Simulation summary

MgInVCl6 (space group C2)
functional: r2SCAN+U+rVV10
magnetic moment: 0.22 μB/atom